Calculated properties

| Compound | Symmetry | Theory | Average volume of hafnium atoms by Bader partitioning [Å3] | Average volume of niobium atoms by Bader partitioning [Å3] | Average volume of germanium atoms by Bader partitioning [Å3] |
|---|---|---|---|---|---|
| HfNb2Ge | Cmcm | DFT-r2SCAN | 15.8 | 17.3 | 22.5 |